Calculated properties

crystal & functional & remark & result \\
\hline
Ir(100)/Ba$_2$SnO$_4$(001) junction & r2SCAN+rVV10 & this method failed a lab check: work of separation & work of separation per unit area 1.11 J m-2 \\
Ta$_3$S$_2$(010)/GeSe(001) junction & r2SCAN+rVV10 & this method failed a lab check: work of separation & work of separation per unit area 0.292 J m-2 \\
Fm-3m Pt(100) on P4/nmm NdSF(001) & r2SCAN+rVV10 & this method failed a lab check: work of separation & work of separation per unit area 2.28 J m-2 \\
NaInSe$_2$(10$\bar{1}$4)/AlGaAs$_2$(100) [zincblende (110)] junction & r2SCAN+rVV10 & - & work of separation per unit area 0.760 J m-2; shortest distance across the interface 2.50 angstrom; dipole potential step across the interface -1.32 eV \\